Within r2SCAN+rVV10, Bi4InRb2Ti3 (No. 166) is found to have a modulus of rigidity of 9 GPa and a Young's modulus of elasticity of 25 GPa.

Within r²SCAN, SrRhAl2 (Cmcm) is found to have a density of 4.60 g cm⁻³, a ΔE vs. competing phases of 31 meV per atom, an E_coh of 4.29 eV/atom and an electronic DOS g(EF) of 0.49 per eV per atom.

GaMn3 (No. 139) was studied in r²SCAN, where its density equals 6.76 g cm⁻³, its ΔE vs. competing phases equals 9 meV per atom, its E_coh equals 3.29 eV/atom and its electronic DOS g(EF) equals 0.64 per eV per atom. As measured, GaMn3 (I4/mmm) has a density of 7184 kg/m³ (tetragonal, 300 K, from X-ray cell).

Li7CuF8 (Fm-3m) was studied in r²SCAN, where its formation enthalpy equals -2.86 eV/atom.